Calculated properties

Q: What does PET-OMat-S (machine-learned potential) give for Ti4CrMoFe2 [P4/mmm]?
A: The lowest Γ-point phonon frequency excluding acoustic modes (imaginary reported as negative) is 148.4 cm⁻¹.